{"formula": "monoclinic Pd2Zn13", "sg": "C2/m", "xc": "DFT-r2SCAN", "calculated band-gap energy [eV]": 0.00}
{"formula": "YbMnGe", "sg": "Pnma", "xc": "DFT-r2SCAN", "elastic stiffness C44 [GPa]": 64.4, "elastic stiffness C55 [GPa]": 43.9, "elastic stiffness C66 [GPa]": 57.9}